At the DFT-r2SCAN level, (111) cleavage through a layer of interstitial F in cubic Si in Fd-3m, no. 227 (1.95 F atoms/nm² (1 per 4 primitive in-plane cells), charge-neutral supercell, cleavage plane between atomic layers 2.36 Å apart, F in the crystal prior to cleavage) shows a Bader charge on F of -0.97 e, a closest F-Si contact of 1.771 Å and an elongation along the sheet normal of 0.20 Å. According to r²SCAN on r²SCAN+rVV10 geometries, an F atom (bonded to 2 Hf of the surface) of reacted ClF3 (split into ClF2 (on Hf) and F (on Hf)) on hydroxyl-covered monoclinic HfO2(-111) with OH densities of 2.3 nm⁻² (terminal) and 2.3 nm⁻² (bridging) (coverage = 0.76/nm2) (remark: other products may be lower) has a Q_Bader of F (ground state) of -0.76 e, a F Bader charge (core-hole state, incl. hole charge) of -0.02 e and a screening electrons gained by the adsorbate with the core hole (Bader count, which overstates charge transfer) of 0.23. At the r²SCAN on r²SCAN+rVV10 geometries level, an F atom (bonded to 2 Zr of the surface) of reacted ClF3 (split into ClF (on O and Zr) and 2 × F (on Zr)) on bare monoclinic ZrO2(-111) (coverage 0.75 per nm²) (remark: other products may be lower) shows a Q_Bader of F (ground state) of -0.77 e, a F Bader charge (core-hole state, incl. hole charge) of -0.02 e and a screening electrons gained by the adsorbate with the core hole (Bader count, which overstates charge transfer) of 0.21. According to DFT-r2SCAN, one F atom captured by the Ni monovacancy in cubic Ni3Al in Pm-3m, no. 221 (F adjacent to 1 Al and 2 Ni) (remark: run without spin, though r2SCAN would give the crystal moments) has a Bader charge on F of -0.85 e and a Bader atomic volume of fluorine of 9.4 Å³. According to r²SCAN on r²SCAN+rVV10 geometries, an F atom (in F4Mo; bonded to Mo, and to Al of the surface) of reacted MoF6 (split into F4Mo (on Al and O) and 2 × F (on Al)) on clean α-Al2O3(0001) (coverage = 0.73/nm2) (remark: other products may be lower) has a Q_Bader of F (ground state) of -0.77 e, a F Bader charge (core-hole state, incl. hole charge) of -0.02 e and a screening electrons gained by the adsorbate with the core hole (Bader count, which overstates charge transfer) of 0.27. According to r²SCAN on r²SCAN+rVV10 geometries, an F atom (bonded to Hf, and to Si of the surface) of intact adsorbed HfF4 on dried amorphous SiO2, with strained, exposed Si and 1.4 free OH per nm² (coverage 0.69 per nm²) (remark: one small patch, and a learned potential made the glass; the surface is metastable, as it has a lower form; partly dissociated, with a bond stretched by over 18%; at best metastable, as a reacted form is lower) has a Q_Bader of F (ground state) of -0.82 e, a F Bader charge (core-hole state, incl. hole charge) of -0.03 e and a screening electrons gained by the adsorbate with the core hole (Bader count, which overstates charge transfer) of 0.18. At the r²SCAN on r²SCAN+rVV10 geometries level, an F atom (in F5W; bonded to W; F-W 1.91 Å; one of 3 alike) of reacted WF6 (split into F5W (on Si) and F (on Si)) on clean (010)-oriented NiSi surface (Pnma convention, b shorter than a and c) (coverage = 0.89/nm2) (remark: the thin slab distorts; the surface is metastable, as it has a lower form; other products may be lower) shows a Q_Bader of F (ground state) of -0.66 e, a F Bader charge (core-hole state, incl. hole charge) of -0.02 e, a screening electrons gained by the adsorbate with the core hole (Bader count, which overstates charge transfer) of 0.70 and a range of initial-state F 1s core-level shifts among like atoms (max − min) of 0.58 eV. At the r²SCAN on r²SCAN+rVV10 geometries level, an F atom (bonded to In of the surface; F-surface In 2.15 Å) of reacted ClF3 (split into ClF2O (with O from the slab, on In) and F (on In)) on InGaZnO4 (amorphous, 6.9 surface OH per nm²) (coverage = 0.86/nm2) (remark: one small patch, and a learned potential made the glass; the surface is metastable, as it has a lower form; other products may be lower) shows a Q_Bader of F (ground state) of -0.67 e, a F Bader charge (core-hole state, incl. hole charge) of -0.01 e and a screening electrons gained by the adsorbate with the core hole (Bader count, which overstates charge transfer) of 0.25. At the r²SCAN on r²SCAN+rVV10 geometries level, a surface F atom (bonded to Al; 0.1 Å below the adsorbate-free surface's top heavy atom; one of 2 alike) beside reacted HCl (split into Cl (on Al) and H (on F)) on AlN(0001) with a 3:4 ratio of adsorbed F to top-layer Al (coverage = 1.00/nm2) (remark: the slab has an unscreened polarization field; other products may be lower) shows a Q_Bader of F (ground state) of -0.86 e and a F Bader charge (core-hole state, incl. hole charge) of -0.01 e. At the r²SCAN on r²SCAN+rVV10 geometries level, an F atom (bonded to Si of the surface) of reacted BF3 (split into BF2 (on Co) and F (on Si)) on Si-terminated bare CoSi2(111) surface (outermost trilayer Si-Co-Si) (coverage = 0.91/nm2) (remark: other products may be lower) shows a Q_Bader of F (ground state) of -0.85 e, a F Bader charge (core-hole state, incl. hole charge) of -0.08 e and a screening electrons gained by the adsorbate with the core hole (Bader count, which overstates charge transfer) of 0.25. At the DFT-r2SCAN level, one F atom captured by the Ir monovacancy in tetragonal IrO2 in P42/mnm, no. 136 (F coordinated by 2 Ir and 1 O, host O displaced from the lattice sites) shows a Bader charge on F of -0.57 e and a Bader atomic volume of fluorine of 11.0 Å³. At the r²SCAN on r²SCAN+rVV10 geometries level, an F atom (in F5W; bonded to W; F-W 1.90 Å; one of 4 alike) of the adsorbed product of the step N-H* + WF6 → N-WF5* + HF on β-Si3N4(0001) surface with 6.0 NH2 and 6.0 NH groups per nm² (coverage = 0.67/nm2) (remark: the product may have lower forms) shows a Q_Bader of F (ground state) of -0.67 e, a F Bader charge (core-hole state, incl. hole charge) of 0.03 e, a screening electrons gained by the adsorbate with the core hole (Bader count, which overstates charge transfer) of 0.23 and a range of initial-state F 1s core-level shifts among like atoms (max − min) of 0.23 eV. At the r²SCAN on r²SCAN+rVV10 geometries level, an F atom (bonded to Mo; F-Mo 1.84 Å; one of 2 alike) of intact adsorbed MoF6 on 0.5 ML O(3-fold hollow)/Mo(110)-(2×1) (coverage = 0.89/nm2) (remark: partly dissociated, with a bond stretched by over 18%; at best metastable, as a reacted form is lower; a bond of the surface opens) shows a Q_Bader of F (ground state) of -0.58 e, a F Bader charge (core-hole state, incl. hole charge) of 0.03 e, a screening electrons gained by the adsorbate with the core hole (Bader count, which overstates charge transfer) of 0.79 and a range of initial-state F 1s core-level shifts among like atoms (max − min) of 0.36 eV. At the r²SCAN on r²SCAN+rVV10 geometries level, an F atom (bonded to C; one of 5 alike) of intact adsorbed hexafluorobutadiene on Ir(111), with a quarter layer of O in fcc hollows (2×2) (coverage 0.98 per nm²) (remark: at best metastable, as a reacted form is lower; a bond of the surface opens) shows a Q_Bader of F (ground state) of -0.64 e, a F Bader charge (core-hole state, incl. hole charge) of 0.05 e, a screening electrons gained by the adsorbate with the core hole (Bader count, which overstates charge transfer) of 0.62 and a range of initial-state F 1s core-level shifts among like atoms (max − min) of 0.70 eV. At the DFT-r2SCAN level, a La-for-Ca substitution in cubic CaF2 in Fm-3m, no. 225 (in the q = +1 charge state) shows an avg. Bader charge (8 F sites, 2.4 Å from defect center) of -0.83 e and an avg. Bader charge (7 Ca sites, 3.9 Å from defect center) of 1.69 e. According to r²SCAN on r²SCAN+rVV10 geometries, a surface F atom (bonded to 3 La; 0.2 Å below the surface's top heavy atom; one of 10 alike) of fluorinated hexagonal La2O3(0001), with 15.0 F per nm² (remark: one of several forms of this termination; the surface is metastable, as it has a lower form; a little less sure, as it converged slowly) has a F Bader charge (core-hole state, incl. hole charge) of -0.01 e. At the DFT-r2SCAN level, one F atom captured by the W monovacancy in cubic WN in Pm-3m, no. 221 (3-fold W-coordinated F, matrix N moved away from the lattice positions) shows a Bader charge on F of -0.76 e and a Bader atomic volume of fluorine of 10.7 Å³. At the r²SCAN on r²SCAN+rVV10 geometries level, an F atom (bonded to Si, and to Mg of the surface; one of 4 alike) of intact adsorbed SiF4 on bare MgO(100) (coverage 0.71 per nm²) shows a Q_Bader of F (ground state) of -0.86 e, a F Bader charge (core-hole state, incl. hole charge) of -0.04 e and a screening electrons gained by the adsorbate with the core hole (Bader count, which overstates charge transfer) of 0.13. At the DFT-r2SCAN level, F_i at the I2 fault lying in the (0001) plane in hexagonal Ru in P63/mmc, no. 194 shows a Q_Bader(F), lowest-energy fault site of -0.70 e, a dNN(F), lowest-energy fault site of 1.975 Å, a Bader charge on F in the bulk-like region far from the fault of -0.70 e, a F nearest-neighbour distance far from the fault plane of 1.933 Å and a relaxation volume at a bulk-like site far from the fault plane of 13.6 Å³. At the r²SCAN on r²SCAN+rVV10 geometries level, an F atom (bonded to Mo, and to 2 Ti of the surface) of intact adsorbed MoF6 on clean C54-TiSi2(001) (coverage = 0.64/nm2) (remark: the thin slab distorts; the surface is metastable, as it has a lower form; partly dissociated, with a bond stretched by over 18%; at best metastable, as a reacted form is lower; a bond of the surface opens) shows a Q_Bader of F (ground state) of -0.80 e, a F Bader charge (core-hole state, incl. hole charge) of -0.12 e and a screening electrons gained by the adsorbate with the core hole (Bader count, which overstates charge transfer) of 0.47. According to r²SCAN on r²SCAN+rVV10 geometries, an F atom (bonded to C; one of 2 alike) of gaseous difluoromethane (CH2F2) (isolated, in vacuum) has a Q_Bader of F (ground state) of -0.67 e and a F Bader charge (core-hole state, incl. hole charge) of 0.09 e. According to r²SCAN on r²SCAN+rVV10 geometries, an F atom (bonded to 3 W of the surface) of reacted HF (split into F (on W) and H (on W)) on clean W(110) (coverage = 0.88/nm2) (remark: other products may be lower) has a Q_Bader of F (ground state) of -0.75 e, a F Bader charge (core-hole state, incl. hole charge) of -0.09 e and a screening electrons gained by the adsorbate with the core hole (Bader count, which overstates charge transfer) of 0.34. At the DFT-r2SCAN level, a Ge-for-Ga substitution next to a F-for-N substitution in GaN (charge +1, atom: F with 3 Ga at 2.01 to 2.05 Å and 2 N at 2.60 Å, part of the defect) shows a QTAIM atomic charge of F in the ground state of -0.84 e. At the r²SCAN on r²SCAN+rVV10 geometries level, an F atom (bonded to C) of intact adsorbed CF on bare NiAl(110) surface (coverage = 1.08/nm2) (remark: at best metastable, as a reacted form is lower) shows a Q_Bader of F (ground state) of -0.65 e, a F Bader charge (core-hole state, incl. hole charge) of 0.00 e and a screening electrons gained by the adsorbate with the core hole (Bader count, which overstates charge transfer) of 0.74.